Simulation summary

Within a mean-field microkinetic model on r²SCAN+rVV10//rev-vdW-DF2 (worse than guessing on published processes), thermal ALD of HfSi on Si-terminated HfSi(210) (axes b < c < a) from Hf(N(CH3)2)4, then SiH4, then H2 (doses: 10 Pa for 2 s then 100 Pa for 10 s then 100 Pa for 10 s, with 5 s purges) (remark: this model missed its lab check; growth from the precursor alone may be false; the model has no sink for the precursor's carbon, so any that stays limits growth; saturation is unsure, as dense layers rebuild the surface; self-limited growth, off the film's composition, with solid Si3N4 favoured) is found to have a net Hf growth per cycle (400 °C) of 2.5 atoms/nm² and a net Si growth per cycle (400 °C) of 5.1 atoms/nm².